Computed values

r²SCAN+rVV10//rev-vdW-DF2 gives the reaction Sc(MeCp)3* → Sc(cyclo[C(CH2)CHCHCHCH])(MeCp)2* + H* on Al/Sc-terminated Al3Sc(111) precovered with 10.3 Sc per nm² (2.03 nm² cell) (remark: the same calculation in rev-vdW-DF2 missed its lab check on clean surfaces' barriers; the surface itself rearranges; only an estimate, as no saddle converged; a reactant or product has no intact minimum) an apparent activation energy relative to the gas-phase reactant of -3.83 eV.
RPBE//rev-vdW-DF2 predicts that the conversion of surface-bound HCOOH to surface-bound CHOH and one O adatom on Mo(321) with acac preadsorbed at an areal density of 1.8 nm⁻² (1.67 nm² cell, acac: acetylacetonate) (remark: the layer has a lower arrangement that the search missed; any barrier to entering the layer is left out) has an apparent activation energy relative to the gas-phase reactant of 0.12 eV.
optB88-vdW//rev-vdW-DF2 gives Ru(acac)2(CO)2* → Ru(acac)2(CO)* + CO* on O-modified Ru(10-15) (O coverage 5.9 nm⁻²) (1.69 nm² cell, acac: acetylacetonate) (remark: the same calculation in rev-vdW-DF2 missed its lab check on clean surfaces' barriers; the layer rearranges into a higher form than its reference, and a lower one may exist; the search may have missed a lower arrangement of the layer; any barrier to entering the layer is left out) an apparent activation energy relative to the gas-phase reactant of -2.09 eV.
RPBE//rev-vdW-DF2 gives the reaction Ni(CH2CHCH2)(Cp)* → Ni(CH2CHCH2)* + (Cp)* on Al/Ni-terminated NiAl(110) precovered with 12.8 Al per nm² (surface cell area 0.94 nm²) (remark: the barrier may be far too high, as the path may not begin at the reactant's lowest pose; the saddle has no imaginary mode on a rigid slab; DFT didn't follow the whole path) an apparent activation energy relative to the gas-phase reactant of 0.29 eV.
rev-vdW-DF2 gives the surface reaction CH3CH2OH_ads → CH3CH2O_ads + H_ads on Ir(111) with 2.9 × 10¹⁴ cm⁻² of preadsorbed PF3 (surface cell area 1.03 nm²) (remark: this method missed its lab check on clean surfaces' barriers; any barrier to entering the layer is left out) an apparent activation energy relative to the gas-phase reactant of -0.15 eV.
optB88-vdW//rev-vdW-DF2 gives NbBr5(a) → NbBr4(a) + Br(a) on Si-terminated NbSi2(10-12) predosed to a coverage of 9.8 H atoms/nm² (surface cell area 1.53 nm²) (remark: the same calculation in rev-vdW-DF2 missed its lab check on clean surfaces' barriers; the surface itself rearranges; the layer rearranges into a higher form than its reference, and a lower one may exist) an apparent activation energy relative to the gas-phase reactant of -1.26 eV and a transition-state energy relative to that on the clean surface, both referenced to the gas phase of 1.34 eV.
r²SCAN+rVV10//rev-vdW-DF2 gives the reaction (CH3)2NNH2* → N(CH3)2* + NH2* on Rh(111) precovered with 1.9 (MeCp) per nm² (surface cell area 1.57 nm²) (remark: the same calculation in rev-vdW-DF2 missed its lab check on clean surfaces' barriers; any barrier to entering the layer is left out; the slab's lower magnetic state isn't used) an apparent activation energy relative to the gas-phase reactant of -1.06 eV.
rev-vdW-DF2 gives the reaction AlH3(N(CH3)3)* → AlH2(N(CH3)3)* + H* on Al-terminated Al3Ta(110) precovered with 5.7 I per nm² (surface cell area 1.4 nm²) (remark: this method missed its lab check on clean surfaces' barriers; the layer rearranges into a higher form than its reference, and a lower one may exist; any barrier to entering the layer is left out) an apparent activation energy relative to the gas-phase reactant of -1.30 eV.
optB88-vdW//rev-vdW-DF2 gives Si2Cl6* → 2 SiCl3* on Cl-precovered, Si-terminated TaSi2(10-12) (7.9 Cl nm⁻²) (surface cell area 1.53 nm²) (remark: the same calculation in rev-vdW-DF2 missed its lab check on clean surfaces' barriers; the barrier may be too high, as the path starts above the reactants' lowest state; the surface itself rearranges; counts from the reactant's rearranged layer; the top may be too high, as its layer is in a higher form than the reactant's; may include a further rebuilding of the surface; DFT didn't follow the whole path) an apparent activation energy relative to the gas-phase reactant of 2.06 eV and a transition-state energy relative to that on the clean surface, both referenced to the gas phase of 2.07 eV.
r²SCAN+rVV10//rev-vdW-DF2 predicts that Si3H8(ads) → SiH3SiH2(ads) + SiH3(ads) on the Si-terminated (111) surface of NiSi2 at a PF3 precoverage of 1.7 nm⁻² (surface cell area 1.15 nm²) (remark: the same calculation in rev-vdW-DF2 missed its lab check on clean surfaces' barriers; any barrier to entering the layer is left out; only an estimate, as no saddle converged) has an apparent activation energy relative to the gas-phase reactant of 0.25 eV.
r²SCAN+rVV10//rev-vdW-DF2 gives HI dissociation (HI* → H* + I*) on Al/Co-terminated CoAl(110) carrying 3.3 preadsorbed I per square nanometre (surface cell area 0.91 nm²) (remark: the same calculation in rev-vdW-DF2 missed its lab check on clean surfaces' barriers; any barrier to entering the layer is left out; the saddle is mainly another motion than the bond's breaking; the slab's lower magnetic state isn't used) an apparent activation energy relative to the gas-phase reactant of -0.90 eV.
r²SCAN+rVV10//rev-vdW-DF2 predicts that the reaction Si2Cl6* → SiCl2SiCl3* + Cl* on Ni-terminated δ-Ni2Si(100) (axes b < a < c) precovered with 1.9 CH2CHCH2 per nm² (1.05 nm² cell) (remark: the same calculation in rev-vdW-DF2 missed its lab check on clean surfaces' barriers; any barrier to entering the layer is left out; the saddle is mainly another motion than the bond's breaking) has an apparent activation energy relative to the gas-phase reactant of -0.95 eV.
r²SCAN+rVV10//rev-vdW-DF2 gives the decomposition of adsorbed MoO2Br2 to adsorbed MoOBr2 and adsorbed O on silicon-terminated tetragonal MoSi2(112) with 16.9 extra silicon atoms preadsorbed per square nanometer (surface cell area 1.24 nm²) (remark: the same calculation in rev-vdW-DF2 missed its lab check on clean surfaces' barriers; the layer has a lower arrangement that the search missed; the barrier may be too high, as the path starts above the reactants' lowest state; the surface itself rearranges; counts from the reactant's rearranged layer; the top may be too high, as its layer is in a higher form than the reactant's) an apparent activation energy relative to the gas-phase reactant of -2.36 eV and a transition-state energy relative to that on the clean surface, both referenced to the gas phase of 0.96 eV.
optB88-vdW//rev-vdW-DF2 predicts that the reaction Ti(N(CH3)2)2Cl2* → Ti(N(CH3)2)2Cl* + Cl* on Al-terminated γ-TiAl(110) precovered with 7.3 Cl per nm² (surface cell area 1.37 nm²) (remark: the same calculation in rev-vdW-DF2 missed its lab check on clean surfaces' barriers; the layer has a lower arrangement that the search missed; the saddle has no imaginary mode on a rigid slab; the surface itself rearranges; counts from the reactant's rearranged layer; the top may be too high, as its layer is in a higher form than the reactant's; the search may have missed a lower arrangement of the layer; may include a further rebuilding of the surface; the layer is metastable; any barrier to entering the layer is left out) has an apparent activation energy relative to the gas-phase reactant of -0.41 eV.
r²SCAN+rVV10//rev-vdW-DF2 gives the reaction Si3H8* → SiH3SiHSiH3* + H* on Si-terminated MnP-type RhSi(011) (axes b < a < c) precovered with 10.1 F per nm² (1.58 nm² cell) (remark: the same calculation in rev-vdW-DF2 missed its lab check on clean surfaces' barriers; the layer has a lower arrangement that the search missed; the surface itself rearranges; counts from the reactant's rearranged layer; the top may be too high, as its layer is in a higher form than the reactant's; may include a further rebuilding of the surface; any barrier to entering the layer is left out; DFT didn't follow the whole path) an apparent activation energy relative to the gas-phase reactant of -0.99 eV.
RPBE//rev-vdW-DF2 predicts that SiF2I2(ads) → SiFI2(ads) + F(ads) on NiSi(010) (Ni/Si termination, b < a < c) (remark: the path may rise further; only an estimate, as no saddle converged) has an apparent activation energy relative to the gas-phase reactant of 0.72 eV.